DFT results

ScTiN2 (R-3m), (01-18) surface by DFT (r2SCAN) -> surface energy γ 1.4 J m⁻²